When alpha-WB is calculated with LDA, the density of states N(E) averaged over approximately EF ± 0.2 eV is 0.300 states/eV per atom.

We ran PBEsol on ZnPtTi4 (space group Cmmm) and found that its density of states N(E) averaged over approximately EF ± 0.2 eV is 0.860 states/eV per atom, its modulus of rigidity (Hill average) is 54.85 GPa, its Hill-averaged Young's modulus is 146.7 GPa, its polycrystalline Poisson's ratio ν (Hill average) is 0.337, its polycrystalline P-wave velocity is 5.268 km s⁻¹ and its shear sound speed (polycrystalline) is 2.612 km s⁻¹.

We ran LAK on AlMn2Mo (space group Fm-3m) (remark: doubtful) and found that its density of states N(E) averaged over approximately EF ± 0.2 eV is 0.429 states/eV per atom, its ⟨vF⟩ is 3.398 10⁵ m/s, its spin polarization P close to the Fermi level is -27.65 % and its highest spin magnetic moment among all atomic sites is 3.672 μ_B.

We ran PBEsol on RhIr2ScB2 (space group Cmmm) and found that its density of states N(E) averaged over approximately EF ± 0.2 eV is 0.416 states/eV per atom, its modulus of rigidity (Hill average) is 117.3 GPa, its Hill-averaged Young's modulus is 306.3 GPa, its polycrystalline Poisson's ratio ν (Hill average) is 0.305, its polycrystalline P-wave velocity is 5.868 km s⁻¹ and its shear sound speed (polycrystalline) is 3.106 km s⁻¹.

When Rh5Nb (space group Cmmm) is calculated with HISS, the density of states N(E) averaged over approximately EF ± 0.2 eV is 0.429 states/eV per atom.

When SnGe5 (space group Imm2) (+4.5% biaxial strain in the (010) plane, other dimensions held) is calculated with r2SCAN, the density of states N(E) averaged over approximately EF ± 0.2 eV is 0.047 states/eV per atom, the elastic strain energy is 44.91 meV per atom and the mean biaxial stress (tension positive) is 5.759 GPa.

We ran WC on Ga2Ru2La (space group I4/mmm) and found that its density of states N(E) averaged over approximately EF ± 0.2 eV is 0.753 states/eV per atom.

When Ti2Si (space group P-62m) is calculated with LDA, the density of states N(E) averaged over approximately EF ± 0.2 eV is 0.580 states/eV per atom.

When MoSeTe (space group P-3m1) is calculated with rVV10, the density of states N(E) averaged over approximately EF ± 0.2 eV is 0.489 states/eV per atom.

When Co2MnMg (space group P4/mmm) (-2.25% biaxial strain parallel to (001)) is calculated with HSE06 (remark: doubtful: it relaxed to a cell whose proportions differ from the given one's by over 8%), the density of states N(E) averaged over approximately EF ± 0.2 eV is 0.420 states/eV per atom, the spin polarization P close to the Fermi level is -31.69 %, the highest spin magnetic moment among all atomic sites is 4.079 μ_B, the elastic strain energy is 5.485 meV per atom and the mean biaxial stress (tension positive) is -2.629 GPa.

We ran HSEsol on GaPt2CaSr (space group Imm2) and found that its density of states N(E) averaged over approximately EF ± 0.2 eV is 0.280 states/eV per atom.

We ran rSCAN on TiCoSi (space group P-62m) (+2.4% uniaxial strain along [11-20], other dimensions held) and found that its density of states N(E) averaged over approximately EF ± 0.2 eV is 0.706 states/eV per atom.

We ran HSEsol on AlPd2LaMg (space group I-4m2) and found that its density of states N(E) averaged over approximately EF ± 0.2 eV is 0.453 states/eV per atom.

When Pd3TeS3Se2 (space group Cm) is calculated with LDA, the density of states N(E) averaged over approximately EF ± 0.2 eV is 0.413 states/eV per atom.

We ran r2SCAN on In2GaZnAu4Ca2 (space group C222) (with the lattice vectors of Ba2Au4ZnGaIn2) and found that its density of states N(E) averaged over approximately EF ± 0.2 eV is 0.484 states/eV per atom.

When CoV2 (space group I4/mcm) is calculated with MS-B86bl, the density of states N(E) averaged over approximately EF ± 0.2 eV is 1.112 states/eV per atom.

We ran r2SCAN+rVV10 on WZrS2Te2 (space group P3m1) and found that its density of states N(E) averaged over approximately EF ± 0.2 eV is 0.302 states/eV per atom.

We ran PBEsol on WNb (space group Cmmm) (under 7.5 GPa pressure) and found that its density of states N(E) averaged over approximately EF ± 0.2 eV is 0.564 states/eV per atom, its ⟨vF⟩ is 8.181 10⁵ m/s, its directionally averaged bare plasma frequency is 8.436 eV and its direction-averaged ρλ is 6.521 10⁻¹⁶ Ω m².

When Sn2Ga2Mg4CaSr (space group Amm2) is calculated with r2SCAN+D3(BJ), the density of states N(E) averaged over approximately EF ± 0.2 eV is 0.258 states/eV per atom.

When PdTiP (space group P-62m) is calculated with optB86b-vdW, the density of states N(E) averaged over approximately EF ± 0.2 eV is 0.861 states/eV per atom.

When NbTiY2Ge2 (space group P-4m2) is calculated with PBEsol, the density of states N(E) averaged over approximately EF ± 0.2 eV is 0.941 states/eV per atom and the highest spin magnetic moment among all atomic sites is 0.000 μ_B.

When ScV2N3 (space group Immm) (on the lattice of ScTi2N3) is calculated with LDA, the density of states N(E) averaged over approximately EF ± 0.2 eV is 0.700 states/eV per atom.

When Heusler Co2FeGe (+2.4% uniaxial strain parallel to [110]) is calculated with MS-PBEl, the density of states N(E) averaged over approximately EF ± 0.2 eV is 0.268 states/eV per atom, the ⟨vF⟩ is 6.003 10⁵ m/s, the spin polarization P close to the Fermi level is 19.51 %, the highest spin magnetic moment among all atomic sites is 3.052 μ_B, the elastic strain energy is 5.183 meV per atom and the stress along the uniaxial loading direction (positive for tension) is 6.222 GPa.

We ran HSE06 on SnGe6C (space group P3m1) (+0.75% uniaxial strain parallel to [0001]) and found that its density of states N(E) averaged over approximately EF ± 0.2 eV is 0.116 states/eV per atom.